Y2FePt4Ge3 in P-4m2 | r2SCAN | average Bader volume of Y 15.4 Å³ | average Bader volume of Fe 12.2 Å³ | average Bader volume of Pt 23.1 Å³ | average Bader volume of Ge 15.3 Å³
SrVO3 in P4/mbm | r2SCAN+U | average Bader volume of Sr 15.1 Å³ | average Bader volume of V 6.7 Å³ | average Bader volume of O 11.9 Å³
SrMg2Cu in Cmcm | r2SCAN | average Bader volume of Sr 22.5 Å³ | average Bader volume of Mg 17.1 Å³ | average Bader volume of Cu 44.1 Å³
CdZnTe2 in P3m1 | r2SCAN+rVV10 | average Bader volume of Cd 23.8 Å³ | average Bader volume of Zn 17.5 Å³ | average Bader volume of Te 42.0 Å³
Zr4O in Cmce | r2SCAN | average Bader volume of Zr 21.4 Å³ | average Bader volume of O 10.3 Å³
Rb2TlTaO4 in I-4 | r2SCAN | average Bader volume of Rb 27.6 Å³ | average Bader volume of Tl 31.1 Å³ | average Bader volume of Ta 12.4 Å³ | average Bader volume of O 19.7 Å³
IrSn4 in I41/acd | r2SCAN | average Bader volume of Ir 23.1 Å³ | average Bader volume of Sn 23.2 Å³
Zr6RhCu5 in Cmmm | r2SCAN | average Bader volume of Zr 15.3 Å³ | average Bader volume of Rh 23.9 Å³ | average Bader volume of Cu 18.5 Å³
Mn2Co3Ga in Cmmm | r2SCAN | average Bader volume of Mn 10.7 Å³ | average Bader volume of Co 12.4 Å³ | average Bader volume of Ga 12.1 Å³
Y5GaBi2 in Pnma | r2SCAN+rVV10 | average Bader volume of Y 20.3 Å³ | average Bader volume of Ga 37.6 Å³ | average Bader volume of Bi 43.4 Å³
Pd6Au2Si in Amm2 | r2SCAN | average Bader volume of Pd 15.7 Å³ | average Bader volume of Au 18.1 Å³ | average Bader volume of Si 8.6 Å³
K2TlAgBr5 in Cmc21 | r2SCAN+rVV10 | average Bader volume of K 21.6 Å³ | average Bader volume of Tl 25.4 Å³ | average Bader volume of Ag 22.9 Å³ | average Bader volume of Br 37.6 Å³
Ba2Pt6BSb in R-3m | r2SCAN | average Bader volume of Ba 23.9 Å³ | average Bader volume of Pt 21.7 Å³ | average Bader volume of B 6.4 Å³ | average Bader volume of Sb 20.3 Å³
Ba2Pd6SbP in R-3m | r2SCAN | average Bader volume of Ba 26.8 Å³ | average Bader volume of Pd 21.5 Å³ | average Bader volume of Sb 24.4 Å³ | average Bader volume of P 14.9 Å³
Tl2Re3S6 in C2/c | r2SCAN | average Bader volume of Tl 28.8 Å³ | average Bader volume of Re 13.4 Å³ | average Bader volume of S 24.2 Å³
Fr3CeF6 in C2/m | r2SCAN+U | average Bader volume of Fr 42.8 Å³ | average Bader volume of Ce 18.4 Å³ | average Bader volume of F 19.3 Å³
Ag4SeF2 in Fdd2 | r2SCAN | average Bader volume of Ag 19.1 Å³ | average Bader volume of Se 22.7 Å³ | average Bader volume of F 13.0 Å³
CsNa3Hg4F12 in Im-3 | r2SCAN | average Bader volume of Cs 29.9 Å³ | average Bader volume of Na 9.4 Å³ | average Bader volume of Hg 18.2 Å³ | average Bader volume of F 16.0 Å³
Y2Ru2Sn in C2/c | r2SCAN | average Bader volume of Y 16.1 Å³ | average Bader volume of Ru 25.1 Å³ | average Bader volume of Sn 25.5 Å³
CaZnCo2F8 in Cmmm | r2SCAN+U | average Bader volume of Ca 11.4 Å³ | average Bader volume of Zn 8.7 Å³ | average Bader volume of Co 9.6 Å³ | average Bader volume of F 14.0 Å³
K2Tl4O7 in P-31m | r2SCAN | average Bader volume of K 20.6 Å³ | average Bader volume of Tl 17.1 Å³ | average Bader volume of O 15.5 Å³
SbSeF in P3m1 | r2SCAN+rVV10 | average Bader volume of Sb 20.4 Å³ | average Bader volume of Se 29.9 Å³ | average Bader volume of F 13.2 Å³
Rb3U2Ge2O11 in P21/c | r2SCAN+U | average Bader volume of Rb 27.6 Å³ | average Bader volume of U 15.2 Å³ | average Bader volume of Ge 8.0 Å³ | average Bader volume of O 17.5 Å³
Sr2Pd3Ag in R-3m | r2SCAN | average Bader volume of Sr 18.4 Å³ | average Bader volume of Pd 22.7 Å³ | average Bader volume of Ag 21.1 Å³
Cu3GeSeS3 in Cm | r2SCAN | average Bader volume of Cu 13.5 Å³ | average Bader volume of Ge 14.2 Å³ | average Bader volume of Se 26.1 Å³ | average Bader volume of S 22.9 Å³
Mg6Ag5Au in Cmmm | r2SCAN | average Bader volume of Mg 6.2 Å³ | average Bader volume of Ag 28.9 Å³ | average Bader volume of Au 33.5 Å³
C9H6BrClO in P21/c | r2SCAN+rVV10 | average Bader volume of C 9.5 Å³ | average Bader volume of H 6.1 Å³ | average Bader volume of O 18.3 Å³ | average Bader volume of Br 35.1 Å³ | average Bader volume of Cl 30.3 Å³
ordered Ta0.5Nb0.5P in Imm2 | r2SCAN | average Bader volume of Ta 14.1 Å³ | average Bader volume of Nb 13.8 Å³ | average Bader volume of P 17.8 Å³
PtSi4P4 in P1 | r2SCAN | average Bader volume of Pt 23.7 Å³ | average Bader volume of Si 10.2 Å³ | average Bader volume of P 24.2 Å³
TiTaNb3 in C2/m | r2SCAN | average Bader volume of Ti 12.1 Å³ | average Bader volume of Ta 20.2 Å³ | average Bader volume of Nb 19.0 Å³
UBr4F in I4/m | r2SCAN+rVV10 | average Bader volume of U 18.1 Å³ | average Bader volume of Br 39.4 Å³ | average Bader volume of F 15.9 Å³
SrRu4Ge6 in I-42m | r2SCAN | average Bader volume of Sr 17.1 Å³ | average Bader volume of Ru 17.8 Å³ | average Bader volume of Ge 18.0 Å³